SrRhPb3 (I4mm)
functional: PBEsol
magnetic moment: 0.0 μB per atom

SrMg5Sb2As2 (P-3m1)
functional: r2SCAN
magnetic moment: 0.0 μB per atom

rock salt YBi (Fm-3m)
functional: r2SCAN+rVV10
magnetic moment: 0.0 μB per atom

MoSi (P2_13)
functional: r2SCAN
magnetic moment: 0.0 μB per atom

K2Sn(BO3)2 (R-3m)
functional: r2SCAN+rVV10
magnetic moment: 0.0 μB per atom

KCuS2 (C2/c)
functional: r2SCAN
magnetic moment: 0.0 μB per atom

Cs4SnSiP4 (C2)
functional: r2SCAN+rVV10
magnetic moment: 0.0 μB per atom

RbTi2O2F5 (Pmm2)
functional: r2SCAN
magnetic moment: 0.0 μB per atom

PbF3 (R-3)
functional: r2SCAN
magnetic moment: 0.0 μB per atom

WO2Br (Imm2)
functional: r2SCAN
magnetic moment: 0.0 μB per atom

TlSnF5 (P4/m)
functional: r2SCAN+rVV10
magnetic moment: 0.0 μB per atom

LiMgRh3Zn (P-6)
functional: PBE
magnetic moment: 0.0 μB per atom

ScTiN (R-3m)
functional: PBEsol
remark: the magnetic order is undecided
magnetic moment: 0.1 μB per atom

CaMgSn2 (P4/mmm)
functional: PBEsol
magnetic moment: 0.0 μB per atom

ZrTcP (P-62m)
functional: r2SCAN
magnetic moment: 0.0 μB per atom

Ca2Bi5Sb (P4/mmm)
functional: r2SCAN
magnetic moment: 0.0 μB per atom

Ba2SnBi2 (Immm)
functional: r2SCAN+rVV10
magnetic moment: 0.0 μB per atom

Ni11P4 (P1)
functional: r2SCAN
magnetic moment: 0.0 μB per atom

NbCBr (Pmmn)
functional: r2SCAN+D4
magnetic moment: 0.0 μB per atom

Y2CI2 (P-3m1)
functional: r2SCAN+rVV10
magnetic moment: 0.0 μB per atom

LiCaPb (P-6m2)
functional: r2SCAN
magnetic moment: 0.0 μB per atom

Ta2NbN5 (C2/m)
functional: r2SCAN
magnetic moment: 0.0 μB per atom

Sc2Zr3O9 (P-1)
functional: r2SCAN
magnetic moment: 0.0 μB per atom

RbPtTe (P6_3/mmc)
functional: r2SCAN
magnetic moment: 0.0 μB per atom

Zn4PdO5 (P4_2/mmc)
functional: r2SCAN
magnetic moment: 0.0 μB per atom

Pd2CuH2 (I4/mmm)
functional: r2SCAN
magnetic moment: 0.0 μB per atom

ScInS2 (P6_3/mmc)
functional: r2SCAN
magnetic moment: 0.0 μB per atom

Li2WO3(TeO3) (P3)
functional: r2SCAN+rVV10
magnetic moment: 0.0 μB per atom

Na2NiRhGe2 (P-4m2)
functional: PBEsol
magnetic moment: 0.0 μB per atom

Mg3PbS (Pm-3m)
functional: r2SCAN+rVV10
magnetic moment: 0.0 μB per atom

LiCaFeAs2 (P2_1/c)
functional: HSE06
magnetic moment: 0.0 μB per atom

InGe2As3Te (Cm)
functional: r2SCAN+rVV10
magnetic moment: 0.0 μB per atom